r2SCAN+rVV10 run on C8H18Si2 (P21/c) finished: C–H nearest-neighbor distance = 1.09 Å, dNN(C–C) = 1.22 Å, Si–C nearest-neighbor distance = 1.84 Å